Computed values

According to r2SCAN+rVV10, the (011) surface plane of C$_{2}$H$_{8}$Br$_{3}$CuNO in P-1 (Cu-terminated, with OH beneath) has a shift of the outer Cu atoms toward the vacuum, relative to the slab midplane of -1.05 Å.
At the r²SCAN level, the (112) surface plane of CaNiIn$_{4}$ intermetallic in Cmcm (In-terminated, with Ni beneath) shows a shift of the outer In atoms toward the vacuum, relative to the slab midplane of -0.01 Å.
At the r²SCAN level, the (0001) surface plane of MgB$_{9}$N in R-3m (Mg-terminated, with 3 B beneath) shows a shift of the outer Mg atoms toward the vacuum, relative to the slab midplane of -0.08 Å.
At the r²SCAN level, the (110) surface plane of calcium niobium nitride (Ca$_{2}$NbN$_{3}$) in C2/c (Ca-terminated, with N and Ca beneath) shows a shift of the outer Ca atoms toward the vacuum, relative to the slab midplane of -0.06 Å.
At the r²SCAN level, the (001) surface plane of MnCo$_{3}$Ga$_{4}$ intermetallic in P4/mmm (terminated by half a layer of Mn, with Ga beneath) shows a shift of the outer Mn atoms toward the vacuum, relative to the slab midplane of -0.06 Å.
According to r²SCAN, the (01-12) surface plane of GdNi$_{3}$ intermetallic in R-3m (terminated by 3 Ni, with Gd beneath) has a shift of the outer Ni atoms toward the vacuum, relative to the slab midplane of -0.19 Å.
According to r²SCAN, the (001) surface plane of bandylite (CuBO$_{4}$H$_{4}$Cl) (Cl-terminated, with 4 H beneath) has a shift of the outer Cl atoms toward the vacuum, relative to the slab midplane of -0.08 Å.
At the r²SCAN level, the (0001) surface of SrRhTeO6 in P-31c (ending in half a plane of Sr over 3 O) shows a shift of the outer Sr atoms toward the vacuum, relative to the slab midplane of -0.48 Å.
At the r²SCAN level, the (120) surface plane of InZn$_{2}$PN$_{4}$ in Pmn2$_{1}$ (Zn-terminated, with N, In (out of InN), N (out of InN) and ZnPN$_{2}$ beneath) shows a shift of the outer Zn atoms toward the vacuum, relative to the slab midplane of -0.25 Å.
At the r²SCAN level, the (110) surface plane of holmium dodecaboride in Fm-3m (terminated by half a layer of HoB$_{2}$, with 5 B beneath) shows a shift of the outer Ho atoms toward the vacuum, relative to the slab midplane of -0.11 Å and a shift of the outer B atoms toward the vacuum, relative to the slab midplane of -0.05 Å.
At the r²SCAN level, the (001) surface plane of copper niobium oxide (CuNb$_{3}$O$_{8}$) in P2$_{1}$/c (O-terminated, with O beneath) shows a shift of the outer O atoms toward the vacuum, relative to the slab midplane of 0.09 Å.
At the r²SCAN level, the (001) surface plane of ScSn$_{3}$ intermetallic in Cmcm (ScSn$_{3}$-terminated, with ScSn$_{3}$ beneath) shows a shift of the outer Sc atoms toward the vacuum, relative to the slab midplane of -0.16 Å.
At the r²SCAN level, the (10-10) surface plane of NiPt$_{3}$ intermetallic in P6$_{3}$/mmc (NiPt-terminated, with 2 Pt beneath) shows a shift of the outer Ni atoms toward the vacuum, relative to the slab midplane of -0.26 Å and a shift of the outer Pt atoms toward the vacuum, relative to the slab midplane of -0.20 Å.
According to r²SCAN, the (100) surface plane of tantalum niobium oxide (Ta$_{9}$NbO$_{25}$) in I-4 (terminated by half a layer of O, with TaO beneath) has a shift of the outer O atoms toward the vacuum, relative to the slab midplane of -0.11 Å.
According to r2SCAN+rVV10, the (31-3) surface plane of strontium gold antimonide (Sr$_{3}$Au$_{4}$Sb$_{2}$) in C2/m (Sr$_{3}$Au$_{4}$Sb$_{2}$-terminated, with Sr$_{3}$Au$_{4}$Sb$_{2}$ beneath) has a shift of the outer Sb atoms toward the vacuum, relative to the slab midplane of 0.39 Å.
According to r²SCAN, the (010) surface of Bi2O(SO4)2 in P-1 (ending in O over half a plane of O, half a plane of O and Bi) has a shift of the outer O atoms toward the vacuum, relative to the slab midplane of 0.21 Å.
According to r²SCAN, the (111) surface plane of antiperovskite manganese nickel nitride in Pm-3m (terminated by half a layer of N, with Mn$_{3}$Ni beneath) has a shift of the outer N atoms toward the vacuum, relative to the slab midplane of -0.12 Å.
According to r²SCAN, the (111) surface plane of D03 W$_{3}$Ta (terminated by half a layer of Ta, with W beneath) has a shift of the outer Ta atoms toward the vacuum, relative to the slab midplane of -0.25 Å.
At the r2SCAN+rVV10 level, the (10-12) surface of BaCa2Te3 in P-3m1 (ending in Te over BaCa2Te) shows a shift of the outer Te atoms toward the vacuum, relative to the slab midplane of 0.06 Å.
At the r²SCAN level, the (001) surface plane of tungstic oxide in P-42$_{1}$m (terminated by half a layer of O, with W beneath) shows a shift of the outer O atoms toward the vacuum, relative to the slab midplane of 0.13 Å.
At the r2SCAN+rVV10 level, the (010) surface of BaPdSb2 in Cmcm (ending in Sb over Ba) shows a shift of the outer Sb atoms toward the vacuum, relative to the slab midplane of -0.12 Å.
According to r²SCAN, the (110) surface plane of scandium molybdenum oxide (Sc$_{2}$MoO$_{6}$) in P4$_{2}$/mnm (O-terminated, with 2 O beneath) has a shift of the outer O atoms toward the vacuum, relative to the slab midplane of 0.14 Å.
At the r2SCAN+rVV10 level, the (101) surface plane of C$_{16}$H$_{20}$CoN$_{14}$S$_{2}$ in P-1 (S-terminated, with H, half a layer of H$_{4}$N$_{2}$, 2 C, C$_{2}$HN and H beneath) shows a shift of the outer S atoms toward the vacuum, relative to the slab midplane of -1.47 Å.
At the r²SCAN level, the (10-1) surface plane of lutetium tantalum oxide (LuTa$_{3}$O$_{9}$) in P2$_{1}$/m (Lu-terminated, with 2 O beneath) shows a shift of the outer Lu atoms toward the vacuum, relative to the slab midplane of -0.28 Å.